Computed values

DFT (r2SCAN) run on Ca7Sb3O2 (space group I4/mmm) finished: absorption of a small sphere in water (400 to 700 nm) = 3.5 μm²/μm³, absorption of a small sphere in water (700 to 1350 nm) = 9.4 μm²/μm³
DFT (r2SCAN) run on VRh4Zn3 (space group Pmmm) finished: absorption of a small sphere in water (400 to 700 nm) = 11 μm²/μm³, absorption of a small sphere in water (700 to 1350 nm) = 3.5 μm²/μm³
DFT (r2SCAN) run on LaIr4Ga (space group P6/mmm) finished: absorption of a small sphere in water (400 to 700 nm) = 12 μm²/μm³, absorption of a small sphere in water (700 to 1350 nm) = 4.2 μm²/μm³
DFT (r2SCAN) run on Pd5AuIn4 (space group P4/mmm) finished: absorption of a small sphere in water (400 to 700 nm) = 29 μm²/μm³, absorption of a small sphere in water (700 to 1350 nm) = 4.2 μm²/μm³